At the DD-PBE0 on HSE06 geometries level, the Si–Hf complex (Si<sub>N</sub>–Hf<sub>Si</sub>) in beta-Si<sub>3</sub>N<sub>4</sub> (space group P6<sub>3</sub>/m, hexagonal) (charge -2, spin 1/2, on the N site with 3 Si at a mean 1.74 Å, about C1 symmetry, nucleus: N with 3 Si at 1.70 to 1.81 Å, 4.16 Å from the atom with the most spin) shows an isotropic ¹⁴N hyperfine coupling a of 20.5 MHz, an axial ¹⁴N hyperfine coupling b (A∥ = a + 2b) of 2.17 MHz, a quadrupole coupling eQVzz/h of ¹⁴N of -2.26 MHz and a net spin on the atom (in its Voronoi cell) of 0.054 electrons.

According to r2SCAN+rVV10//rev-vdW-DF2, CH<sub>3</sub>OH on Cl-precovered Mo(110) (5.3 Cl/nm²) (simulation cell of 1.12 nm² in the surface plane) (remark: the same calculation in rev-vdW-DF2 missed its lab check on clean surfaces) has an adsorption energy (negative if bound) of -0.78 eV and a change in adsorption energy from the clean surface (positive if weaker) of 0.18 eV.

According to r2SCAN, an In atom (bonded to 5 O; 3.81 Å from the defect) at an O vacancy holding one H (charge +1; as H on metal; the missing O was bonded to 1 In and 2 Ga; nearest metals Ga at 1.8 Å, In at 1.9 Å, Ga at 2.8 Å, Ga at 3.3 Å and Ga at 3.4 Å) in In-Ga-Zn oxide (amorphous, 2:3:1 metal atomic ratio) (remark: such values missed their lab check, which had only other elements; a learned potential made the glass) has a quadrupole coupling C_Q of ¹¹⁵In of 201 MHz and a field-gradient asymmetry η of 0.40.

According to PBEsol ΔSCF on r2SCAN geometries, the F–Al complex (F<sub>O</sub>–Al<sub>Hf</sub>) in ordered Hf<sub>0.5</sub>Zr<sub>0.5</sub>O<sub>2</sub> (space group Pc, monoclinic) (polar orthorhombic phase, Hf and Zr in alternate (001) planes, charge -2, on the O site with 2 Hf at 2.04 to 2.13 Å and 1 Zr at 2.17 Å, atom: Al with 5 O at 1.89 to 2.00 Å and 1 F at 1.92 Å, part of the defect) (remark: such values missed their lab check, which had only other elements) has a core-level Al 2p binding-energy shift (relative to Al on Hf's site at charge -1) of 0.02 eV.

According to r2SCAN+rVV10 with HSE06 band edges, Mn on Mg's site in Mg3CdTe4 (space group P-43m) (an ordered alloy, in the growth that favours it most, with chemical potentials relative to the elements of -1.17 eV for Mn and -1.96 eV for Mg) (remark: the defect may not keep this charge in a larger cell; not checked against measurements) has a formation energy with Fermi level at valence band top (charge +2) of 0.61 eV.

According to rev-vdW-DF2//r2SCAN+rVV10, the reaction O-Co(C5H5)* + H2S → O-Co(SH)* + CpH (co-reactant's ligand exchange; following O-H* + CoCp2 → O-Co(C5H5)* + CpH; the grafted Co is bonded to one O and one OH of the surface) on α-cristobalite SiO<sub>2</sub>(101) with single silanols (one OH per surface Si) at 4.9 per nm² (1.63 nm² slab cell) (remark: r2SCAN+rVV10 missed its lab check on barriers; a higher saddle may lie on the way; a spin crossing wasn't calculated; the reference surface isn't in its lowest form) has an activation barrier (from the adsorbed state) of 0.53 eV, a reverse barrier (from the adsorbed products) of 0.28 eV and an overall barrier (largest rise from any state to a later one, desorption included) of 1.77 eV.

According to r2SCAN-D4/SMD//B3LYP-D4, the reaction of HF with SiF<sub>3</sub>(SiH<sub>2</sub>OH) in water to give SiF<sub>4</sub> and SiH<sub>3</sub>(OH) (1 mol dm⁻³ in pure water, undissociated forms, no explicit solvent) (remark: checked against only a few measurements; the continuum hydrates HF too weakly) has a Gibbs energy of reaction at 25 °C of -142.5 kJ/mol.

At the optB88-vdW//rev-vdW-DF2 level, the reaction Ru(EtCp)2* → Ru(cyclo[C(CHCH3)CHCHCHCH])(EtCp)* + H* on Ru(0001) precovered with 7.5 CO per nm² (simulation cell of 1.59 nm² in the surface plane) (remark: the same calculation in rev-vdW-DF2 missed its lab check on clean surfaces' barriers; any barrier to entering the layer is left out) shows an energy of the transition state relative to the gas-phase reactant of -1.20 eV.

According to r2SCAN+rVV10, zinc blende AlN with Ca on 25% of the cation sites and Ge on 25% of the cation sites (stress-free, one quasi-random Al24Ca12Ge12N48 cell) has an effective coordination number of Al of 3.8, a mean bond length of Al of 1.903 Å, an effective coordination number of Ge of 3.8, a mean bond length of Ge of 1.886 Å, an effective coordination number of Ca of 3.9 and a mean bond length of Ca of 2.254 Å.

According to optB88-vdW//rev-vdW-DF2, the reaction TiCpCl3* + H* → TiCpCl2* + HCl* on Si-terminated C54-TiSi2(111) precovered with 13.9 H per nm² (simulation cell of 1.36 nm² in the surface plane) (remark: the same calculation in rev-vdW-DF2 missed its lab check on clean surfaces' barriers; the surface itself rearranges; may include a further rebuilding of the surface) has an activation barrier from the separately adsorbed reactants of 1.51 eV.

At the rev-vdW-DF2 level, the reaction Co(CH2CHCH2)(CO)3* → Co(CO)3* + CH2CHCH2* on Si-terminated CoSi2(111) precovered with 8.1 H per nm² (1.49 nm² cell) (remark: the layer has a lower arrangement that the search missed; a lower path may have been missed) shows a Co-C distance in the transition state (breaking bond) of 3.05 Å, a magnitude of the transition state's imaginary frequency (rigid slab) of 103 cm-1, a net Bader charge on the adsorbate in the transition state of -1.23 e and a zero-point correction to the forward barrier of -0.05 eV.

According to r2SCAN+rVV10, the reaction InMe3 → InMe2* + Me* (dissociative adsorption) on (2×1)-O/W(110) with 1/2 ML of O at 3-fold sites (1.13 nm² slab cell) has a zero-point correction to the activation barrier (from the adsorbed state) of 0.00 eV, a zero-point correction to the transition-state energy (relative to the separated reactants) of 0.00 eV, a zero-point correction to the adsorption energy before reaction of 0.00 eV and a zero-point correction to the reaction energy (from the separated reactants to the product) of 0.07 eV.

According to r2SCAN+rVV10, the band of the bend of OH bonded to two Hf (the 3rd highest in wavenumber of 4 such; one mode per cell) at the reacting site after the step O-H* + O-Hf(OH)3* → (O)2Hf(OH)2* + H2O (earlier: HfCl4 binds at O-H and loses Cl as HCl, then H2O replaces the grafted group's Cl with OH, releasing HCl (three times)) on hydroxylated monoclinic HfO2(-111), with 2.3 terminal OH and 2.3 bridging OH per nm² (1.3 nm² cell) (remark: not checked against measurements; the product may have lower forms) has an infrared intensity (per cell, field normal to the surface) of 0.3 km/mol.

At the r2SCAN level, ZrC (space group Fm-3m) (in shear on (111) along [11-2], other stresses relaxed) (remark: past the first instability in r2SCAN) shows a strain normal to the plane (at 38.5% shear strain) of 9.9 %, a strain normal to the plane (at 42% shear strain) of 11.7 %, a strain normal to the plane (at 45.5% shear strain) of 13.8 %, a strain normal to the plane (at 49% shear strain) of 16.0 % and a strain normal to the plane (at 52.5% shear strain) of 18.6 %.

At the LAK on r2SCAN geometries level, an O atom (bonded to 1 In, 1 Ga and 1 Zn at 1.86 to 2.11 Å) in amorphous In-Ga-Zn oxide (In:Ga:Zn = 1:4:1) (defect-free, quenched sample 8) (remark: such values missed their lab check; a learned potential made the glass) shows a quadrupole coupling C_Q of ¹⁷O of 3.92 MHz.

According to PBEsol, HfO<sub>2</sub> (polar orthorhombic Pca2₁) doped with Gd on 6.25% of the cation sublattice and charge-balanced by vacancies on 1.56% of O sites (polar-phase (001) in-plane lattice, ε<sub>∥</sub> = +1%, this phase in its lowest-energy epitaxial orientation, single quasirandom Hf<sub>30</sub>Gd<sub>2</sub>O<sub>63</sub> supercell) (remark: not checked against measurements) has an energy relative to the polar Pca21 film of -5.3 meV per formula unit.

According to ωB97X-D3(BJ), the gas-phase protolysis Ti(N(CH3)2)3Cp + CH3OH → Ti(N(CH3)2)2(CH3O)Cp + HN(CH3)2 has an activation entropy at 298 K and 1 bar (from separated reactants, singlet path) of -204.9 J/(mol K) and a zero-point contribution to the activation enthalpy (from separated reactants, singlet path) of 0.9 kJ/mol.

At the harmonic transition-state theory on RPBE//rev-vdW-DF2 level, the reaction Rh(CH2CHCHCH2)(Cp)* → Rh(CH2CHCHCH2)* + (Cp)* on Rh(111) precovered with 1.9 (Cp) per nm² (simulation cell of 1.57 nm² in the surface plane) (remark: no saddle, as the path falls straight to the products; may be too fast, as any rise to the separated fragments isn't counted) shows a log10 of the reaction probability per collision from the gas (300 °C, if the layer doesn't block it) of -18.2.

At the r2SCAN level, the F-O pair (F off-centre on a vacant Ir site and O off-centre on a vacant Ir site) in Ir (space group Fm-3m) (108-site supercell, 2.69 Å apart, on lattice sites 3.85 Å apart, sharing 2 host neighbours, F beside 3 Ir, O beside 3 Ir) shows a change in the relaxation volume on pairing of 1.2 Å³, a largest displacement of a host atom of 0.19 Å, a Bader charge of F of -0.65 e, a shortest F-Ir distance of 2.23 Å, a displacement of F off the lattice site of 0.74 Å and a Bader charge of O of -0.81 e.

At the r2SCAN on HSE06 geometries level, Cr on B's site in BN (space group F-43m) (charge -1, spin 2, about Cs symmetry, nucleus: B with 4 N at 1.50 to 1.58 Å, 2.61 Å from the atom with the most spin) (remark: in a test radical the isotropic part was over 25% off the all-electron value) shows an isotropic ¹¹B hyperfine coupling a of 4.76 MHz and an axial ¹¹B hyperfine coupling b (A∥ = a + 2b) of 1.09 MHz.

According to transition-state theory on r2SCAN+rVV10, a single Mg adatom at a B step (with a triangular microfacet) of Cu(111) (remark: this method missed its lab check on barriers; only a scale, as the barrier is under 3 kT) has a rate per path of hopping along the step's foot (400 °C) of 1.4e+11 s⁻¹.

According to ωB97X-D3(BJ), the reactant complex of the gas-phase ligand exchange Ti(CH3)2Cp2 + AlCl3 → Ti(CH3)2CpCl + AlCpCl2 (singlet) has an entropy at 298 K and 1 bar relative to the separated reactants of -165.8 J/(mol K), a C-Al distance (additional bond between the two reactants) of 2.11 Å, a C-Al Mayer bond order (additional bond between the two reactants) of 0.62, a H-Al distance (additional bond between the two reactants) of 2.12 Å, a H-Al Mayer bond order (additional bond between the two reactants) of 0.13 and a total Hirshfeld charge on the first reactant's atoms of 0.39 e.

At the RPBE//r2SCAN+rVV10 level, the reaction O(surface) + Br2(g) → 2 Br(surface) + 1/2 O2(g) on surface obtained from bare rutile GeO<sub>2</sub>(110) by removing 3.7 O per nm² and incorporating 2 Br for every O lost (lateral cell area of 1.07 nm²) (remark: not checked against measurements; a rebuilt layer, which a real surface needn't reach; sensitive to the slab's thickness; this coverage is unstable against its neighbours, or a lower structure was missed) shows a mean reaction energy (from zero up to this coverage) of 1.26 eV.

According to HSE06 (relaxed in HSE06), amorphous indium gallium zinc oxide (In:Ga:Zn = 4:1:1 in atomic ratio) with interstitial hydrogen (remark: a learned potential made the glass; not checked against measurements; the RPA puts such levels lower in energy) has a standard deviation over sites of the transition level (+1/-1, counting only the hydride at -1) of 0.17 eV.

According to r2SCAN on HSE06 geometries, the H–Cl complex (H<sub>i</sub>–Cl<sub>O</sub>) in m-ZrO<sub>2</sub> (charge +1, spin 1/2, on the O site with 3 Zr at a mean 2.09 Å, about C1 symmetry, nucleus: O with 4 Zr at 2.11 to 2.30 Å, 2.11 Å from the atom with the most spin) (remark: this charge is never the stable one) has a quadrupole coupling eQVzz/h of ¹⁷O of -0.47 MHz and a net spin on the atom (in its Voronoi cell) of 0.071 electrons.

According to r2SCAN, W migration by the vacancy mechanism in AuAl2 (space group Fm-3m) (on Al's site, paired with a vacancy of Al, rich limits set by the pure elements or spontaneous vacancies, ignoring other compounds) (remark: this method missed its lab check; diffusion in real samples may be far faster) has an activation energy of diffusion with equilibrium vacancies (Au-rich) of 2.59 eV and an activation energy of diffusion with equilibrium vacancies (Al-rich) of 3.32 eV.

At the r2SCAN+rVV10 level, the removal of one surface atom as GeF(g) on Ge(100)-(2×1), with one Cl on each dimer atom, after replacing 6.3 Cl per nm² by F (1.28 nm² cell) (remark: not checked against measurements; an upper bound) shows a removal energy (at the easiest site found, with any ligands taken from the surface) of 4.34 eV.

According to DD-PBE0 on HSE06 geometries, the Bi–Au complex (Bi<sub>Si</sub>–Au<sub>Si</sub>) in Si (charge +1, spin 3/2, about C3v symmetry, nucleus: Si with 3 Si at 2.34 Å and 1 Au at 2.41 Å, 2.41 Å from the atom with the most spin, mean of 3 alike) (remark: the ground state is unsure) has a net spin on the atom (in its Voronoi cell) of 0.264 electrons.

At the HISS + one-dimensional multiphonon theory with HSE06 coupling level, the C–S complex (C<sub>i</sub>–S<sub>C</sub>) in 4H-SiC (C_h site, net magnetic moment 1 μB at q = +1 and 0 μB at q = 0, not the lowest-energy form but a metastable one at q = 0) (remark: from an extrapolated curve; such values missed their lab check badly, and real capture can be far faster) shows a direct multiphonon capture cross-section at 300 K (hole capture at charge 0) of 6.2e-21 cm².

At the ωB97X-D3(BJ) level, the reactant-side complex (gas-phase ligand exchange, Zr(C<sub>2</sub>H<sub>5</sub>)F<sub>3</sub> + Zn(C<sub>2</sub>H<sub>5</sub>)<sub>2</sub> → Zr(C<sub>2</sub>H<sub>5</sub>)<sub>2</sub>F<sub>2</sub> + Zn(C<sub>2</sub>H<sub>5</sub>)F) (spin singlet) shows a Zn-F distance (bond that the reaction forms) of 2.80 Å and a Zn-F Mayer bond order (bond that the reaction forms) of 0.04.

At the r2SCAN+rVV10 level, the reaction AsH2* → AsH* + H* (decomposition of an adsorbed fragment; the group's H moves to a surface Ge atom that is two bonds from its site, and its As atom bonds to a surface Ge atom that is two bonds from its site) at the two atoms of one dimer (Ge-AsH2 and Ge-H) on otherwise clean Si(001)-(2×1) with a Ge top layer (2.36 nm² slab cell) (remark: not checked against measurements; a bare dimer is flat rather than buckled in some state; a state with two lone dangling bonds may have a lower, spin-polarized form) shows a reaction energy of -0.01 eV.

According to r2SCAN, the Y–Ge complex (Y<sub>Al</sub>–Ge<sub>Al</sub>) in α-Al<sub>2</sub>O<sub>3</sub> (space group R-3c, rhombohedral) (most favourable atomic arrangement for each defect charge) (remark: not checked against measurements) has a relaxation volume (charge +1, Fermi level at the valence band top) of 14.2 Å³, a relaxation volume (charge +1, Fermi level at the conduction band bottom) of 22.2 Å³, a slope of the formation energy with tensile biaxial strain in the (001) plane (charge +1, Fermi level at the valence band top) of -397 meV/% and a slope of the formation energy with tensile strain under uniaxial stress along [100] (charge +1, Fermi level at the valence band top) of -140 meV/%.